Computed values

Compound; Symmetry; System; Functional; Remark; Isotropic ²⁷Al hyperfine coupling a [MHz]; Axial ²⁷Al hyperfine coupling b (A∥ = a + 2b) [MHz]
α-Al2O3; R-3c; Ca on Al's site next to Hf on Al's site, charge +2, spin 1, about C1 symmetry, nucleus: Al with 6 O at 1.79 to 2.20 Å, 2.2 Å from the atom with the most spin; HSE06 hybrid DFT; the isotropic part lacks core polarization; -11.2; 0.26